Task: estimate the r²SCAN result for the (001) face of SrAg2Sn2 in I4/mmm (terminated by a half layer of Ag over Sn).
Answer: outer atoms move out from slab middle (Ag) -0.65 Å

Q: What does r²SCAN give for the (11-20) face of GdAlO3 in R-3c (terminated by 2 O over O)?
A: The outer atoms move out from slab middle (O) is -0.19 Å.

Q: What does r²SCAN give for the (110) surface of AgAl5S8 in F-43m (ending in S (out of AlS2) over AlS (out of AlS2) and AgAl3S4)?
A: The outer atoms move out from slab middle (S) is -0.16 Å.

Task: estimate the r²SCAN result for the (21-34) face of In6SbO12 in R-3 (terminated by InO3 over In4SbO6).
Answer: outer atoms move out from slab middle (In) -0.19 Å

Q: What does r²SCAN give for the (001) surface of Nb4RhPt3 in C2/m (ending in half a plane of Pt over Nb, Pt, Nb and Rh)?
A: The outer atoms move out from slab middle (Pt) is -0.18 Å.

Task: estimate the r²SCAN result for the (10-11) face of RbYO2 in R-3m (terminated by a half layer of Rb over O).
Answer: outer atoms move out from slab middle (Rb) 0.72 Å

Q: What does r²SCAN give for the (100) face of Heusler TmAu2In (terminated by a half layer of Au over TmIn)?
A: The outer atoms move out from slab middle (Au) is -0.25 Å.

Task: estimate the r²SCAN result for the (0001) face of BaAgZn in P-6m2 (terminated by a half layer of Ba over AgZn).
Answer: outer atoms move out from slab middle (Ba) -0.26 Å